{"formula": "Mg₅MnI₁₂", "sg": "#12", "xc": "r2SCAN+U+rVV10", "EFG Vzz (Mn) [×10²¹ V/m²]": -0.022, "Mn quadrupolar asymmetry parameter ηQ": 0.13, "size of the Mn NMR quadrupolar coupling CQ [MHz]": 0.177, "highest NQR transition frequency for Mn [MHz]": 0.053}
{"formula": "AcMnAsO₆", "sg": "#149", "xc": "r2SCAN+U", "EFG Vzz (Mn) [×10²¹ V/m²]": 1.38, "Mn quadrupolar asymmetry parameter ηQ": 0.01, "size of the Mn NMR quadrupolar coupling CQ [MHz]": 11.0, "highest NQR transition frequency for Mn [MHz]": 3.30, "EFG Vzz (Ac) [×10²¹ V/m²]": -40.5, "Ac quadrupolar asymmetry parameter ηQ": 0.00}
{"formula": "La₃SI₇", "sg": "#156", "xc": "r2SCAN+rVV10", "EFG Vzz (La) [×10²¹ V/m²]": -4.61, "La quadrupolar asymmetry parameter ηQ": 0.89, "size of the La NMR quadrupolar coupling CQ [MHz]": 23.0, "highest NQR transition frequency for La [MHz]": 4.51, "EFG Vzz (S) [×10²¹ V/m²]": 0.68, "S quadrupolar asymmetry parameter ηQ": 0.00}
{"formula": "Sc₃Rh₂Al₉", "sg": "#71", "xc": "DFT-r2SCAN", "EFG Vzz (Rh) [×10²¹ V/m²]": -5.73, "Rh quadrupolar asymmetry parameter ηQ": 0.65}